Simulation summary

* molybdenum(III) oxide (Mo2O3) [R-3c], +1.5% uniaxial strain along [11-20]: PET-MAD-S 1.6 (machine-learned potential) volume 10.5 Å³ per atom